Calculated properties

Calculations on WTaGe2Si2 (space group Amm2) with r²SCAN yield a resistivity ρ at 300 K of 13.9 μΩ·cm.

Calculations on Co5Al4Ge (space group P4/mmm) (+1% uniaxial strain along [001]) with r2SCAN+rVV10 yield a DOS within ~0.2 eV of EF of 0.350 states/eV per atom, a spin polarization around the Fermi energy of 54.20 % and a largest on-site spin moment of 0.781 Bohr magnetons.

Calculations on CaC2-type BaO₂ (+2.4% shear, axes [001] and [110]) with PET-OMat-S+D3(BJ) (machine-learned potential) yield a total energy per atom referenced to zero strain of 0.827 meV atom⁻¹ and a shear stress τ of 0.642 GPa.

With PET-OMAD-S (machine-learned potential), we obtain for CaAg₂SeTe (space group P3m1, trigonal) a G_VRH of 17.58 GPa, a Hill-averaged Young's modulus of 47.36 GPa, a stiffness matrix element C11 of 80.08 GPa, a stiffness matrix element C12 of 40.61 GPa, a stiffness matrix element C13 of 37.23 GPa and a stiffness matrix element C33 of 73.85 GPa.

With GGA-PBEsol, we obtain for Ca₄BiTe₂Br (space group I4/mmm, tetragonal) (at a pressure of 1.5 GPa) a lowest zone-center optical phonon frequency (negative if imaginary) of 48.51 cm^-1.

Calculations on ScCo₂Pb (space group Fm3̄m, cubic) with HSE (remark: doubtful) yield a heat of formation of -0.29 eV/atom.

With PET-OMat-S (machine-learned potential), we obtain for LaRu₂GeAs (space group I4mm, tetragonal) a mean atomic volume of 19.0 Å³ per atom.

With GGA-PBEsol, we obtain for RuAsTe (space group P2₁/c, monoclinic) (+1.8% shear, axes [100] and [010]) a calculated lowest direct band-gap energy E_dir of 1.175 eV.